Computed values

Compound	Symmetry	System	Method	Remark	Result
Al2FeSc	No. 123	(110) surface plane, t_film = 6.2 Å	rMS-RPBEl	doubtful	near-EF spin polarization -5.61 %
In3Ga5N8	Cm	neutral N vacancy (site 4 of 6), 32-atom cell	DFT-HSE06	-	calculated largest energy gap near the Fermi level 2.426 eV; calculated electronic gap between occupied and empty levels 0.000 eV
manganese aluminum (MnAl)	-	thin film exposing the (100) face, with a thickness of about 8 Å, orientation given in the ordered crystal's own axes	DFT (LDA)	-	net magnetic moment μ 1.14 μ_B/atom
CuIr4La2P3	No. 115	arsenic at the phosphorus position (As_P) (5-fold site), 1 out of 9	DFT-HSE06	-	DOS within ~0.4 eV of EF 0.249 states/eV per atom